Simulation summary

HSE run on Rb2PdH4 (space group P4_2/mnm), (201)-oriented surface, H-terminated, with a half layer of Rb, H and Pd beneath, from the bulk band edges finished: electron affinity = 1.01 eV
r2SCAN+rVV10 with HSE06 band edges run on CsLiHgTe2 (space group I-4m2), iron substituting for lithium (FeLi) (remark: further charges may be stable) finished: zero phonon line (electron capture at charge +2) = 1.02 eV, relaxation energy (electron capture at charge +2) = 0.21 eV, mean phonon energy (electron capture at charge +2) = 18 meV, lower bound on the Huang Rhys factor (electron capture at charge +2) = 12.1, classical barrier to nonradiative capture (electron capture at charge +2) = 0.77 eV, emission peak if radiative (electron capture at charge +2) = 0.81 eV
HSE run on SrMoO4 (space group P2_1/c), nitrogen substituting for oxygen (NO), crystallographic site 4e, x/a = 0.34, y/b = 0.6, z/c = 0.01 (remark: further charges may be stable) finished: transition level above valence band (+3/+1) = 1.93 eV, transition level below conduction band (+3/+1) = 3.81 eV, transition level above valence band (+1/-1) = 2.51 eV, transition level below conduction band (+1/-1) = 3.23 eV
r2SCAN+rVV10 run on rock-salt YTe (space group Fm-3m), (111) surface, ending in half a plane of Y over Te finished: work function = 3.04 eV
DD-RSH-CAM run on M-type LuTaO4 (space group C2/c), interstitial Ta finished: transition level above valence band (+5/+3) = 3.82 eV, transition level below conduction band (+5/+3) = 3.11 eV, transition level above valence band (+3/+2) = 4.30 eV, transition level below conduction band (+3/+2) = 2.63 eV, transition level above valence band (+2/+1) = 4.37 eV, transition level below conduction band (+2/+1) = 2.57 eV
r²SCAN run on La16Ni8O33 (space group I-4), (001)-oriented surface, terminated by 4 O, with 4 La, O and Ni4O4 beneath finished: work function = 3.20 eV
r²SCAN run on ZrTa2C3 (space group Immm), (011)-oriented surface, terminated by a half layer of Zr, with C beneath finished: work function = 2.12 eV
r²SCAN run on LaPtSn3 (space group Cmmm), (001) surface, ending in LaSn over PtSn2 and, on the other side, ending in PtSn2 over LaSn finished: mean surface energy = 1.00 J/m², mean tensile surface stress averaged over directions = 0.8 N/m
DD-RSH-CAM run on columbite MgNb2O6, antisite niobium on the magnesium sublattice (NbMg) finished: transition level above valence band (0/-1) = 5.11 eV, transition level below conduction band (0/-1) = 1.42 eV, transition level above valence band (-1/-2) = 5.20 eV, transition level below conduction band (-1/-2) = 1.34 eV, transition level above valence band (-2/-3) = 5.32 eV, transition level below conduction band (-2/-3) = 1.21 eV
r2SCAN+rVV10 with HSE06 band edges run on AuAlSe2 (space group Ibam), Ni on Al's site, in the growth that favours it most finished: formation energy with Fermi level in mid gap = 0.14 eV
r²SCAN run on ordered Hf0.5Zr2Ti0.5Si2 (space group P4/m), (110)-oriented surface, Zr-terminated, with HfTi beneath finished: work function = 3.93 eV
HSE run on Bi2Ge2Te5 (space group P-3m1) finished: theoretical layer band gap = 0.70 eV